According to LDA, H<sub>6</sub>IrPbRb [P3m1] has a volume per atom of 13.1 Å^3/atom.

At the GAM level, ZrSn3S8 [R-3m] shows a volume per atom of 24.8 Å^3/atom.

According to HSE06, Co<sub>3</sub>Ga<sub>3</sub>Mn<sub>3</sub>NbTa<sub>2</sub> [Imm2] has a volume per atom of 12.7 Å^3/atom.

According to PBEsol, La4Co2Zn2BC [I4/mmm] has a volume per atom of 20.8 Å^3/atom.